HSE06 at r²SCAN's lattice run on c-In₂O₃, nitrogen-zinc pair (N(O)–Zn(In)), defect charge +4, C1 point symmetry (remark: the defect has a further local mode, which wasn't calculated) finished: average distance between the defect N atom and 2 neighboring O atoms = 1.232 Å
HSE06 at r²SCAN's lattice run on ordered Hf₀.₅Zr₀.₅O₂ in Pc, lanthanum-nitrogen pair (La(Zr)–N(O)), C1-symmetry defect of charge +2 at a 3-fold coordinated oxygen site, polar orthorhombic structure with alternating (001) layers of hafnium and zirconium finished: average distance between the defect N atom and 2 neighboring O atoms = 1.443 Å